DFT results

Ba2La4S5O3 [Cm] by MACE-MPA-0+D3(BJ) (machine-learned potential) (remark: doubtful: the cell and its end members may not have kept one structure) -> ΔE_mix vs. Fd-3m BaLa2O4 and Fd-3m BaLa2S4 18.15 meV per atom